{"formula": "Tl3BiBr6", "sg": "P4_2/m", "xc": "r2SCAN+rVV10", "magnetic moment [μB per atom]": 0.0}
{"formula": "ZnAlCl4", "sg": "P-3", "xc": "r²SCAN", "highest vibration at Γ, without the longitudinal shift [cm⁻¹]": 548, "strongest Raman line between 120 and 400 cm⁻¹ [cm⁻¹]": 198, "scattering efficiency of the strongest Raman line between 120 and 400 cm⁻¹ [10⁻⁹ per cm and steradian]": 67.0, "scattering efficiency of all the Raman lines between 120 and 400 cm⁻¹, longitudinal ones aside [10⁻⁹ per cm and steradian]": 128.7, "share of the strongest Raman line between 120 and 400 cm⁻¹ in the spectrum's area [%]": 20}
{"formula": "CsBiF6", "sg": "R-3", "xc": "r²SCAN", "formation energy [eV per atom]": -2.4}
{"formula": "Nb2W", "sg": "Cmme", "xc": "isotropic Eliashberg theory in r2SCAN", "superconducting temperature by isotropic Eliashberg theory in r2SCAN [K]": 9.4}